{"formula": "MgIr2Sn", "sg": "Fm-3m", "xc": "DFT (r2SCAN)", "ρ [g/cm³]": 13.94, "formation energy with respect to competing phases [meV per atom]": 18, "density of states at the Fermi energy [per eV per atom]": 0.43}
{"formula": "In2Pd3Zn", "sg": "P-3m1, no. 164", "case": "compare: mixture", "xc": "DFT-PBEsol", "Eg (PBEsol) [eV]": 0.00}
{"formula": "calcium monocarbide", "sg": "Immm, no. 71", "xc": "DFT (r2SCAN)", "cell volume per atom [A^3/atom]": 17.4}
{"formula": "BCBF", "sg": "P-62m, no. 189", "xc": "hybrid DFT (HSE06)", "calculated min. direct gap [eV]": 4.71}